DFT results

According to HSE06+D3(BJ), a two-dimensional crystal of TaWS2Se2 (No. 8) (2 layers) (remark: doubtful) has a work function Φ of 5.95 eV.

At the PBEsol+D3 level, the (110) surface of Ga-III (I4/mmm) (6.0 Å film) shows a work function Φ of 4.51 eV. Experimentally, Ga (Cmce) has a work function of 4.36 eV.

According to r2SCAN, the (100) surface of TiAl2 (Pmmn) (7.7 Å film) has a work function Φ of 3.75 eV.

According to HSEsol, a (100)-oriented Ca6ZnAl surface (No. 139) (10.5 Å film) has a work function Φ of 3.00 eV.

At the MS1 level, a two-dimensional crystal of Hf3TaSe4Te4 (No. 8) (1 layer) shows a work function Φ of 4.77 eV.

At the r2SCAN level, the (110) surface of Ca3PbH2 (Cmcm) (6.9 Å film) shows a work function Φ of 2.97 eV.

According to r2SCAN, the (001) surface of Hf4NbN5 (I4/m) (9.0 Å film) has a work function Φ of 2.19 eV.

At the PBEsol level, a (110)-oriented CaYPt2 surface (No. 38) (10.0 Å film) shows a work function Φ of 3.27 eV.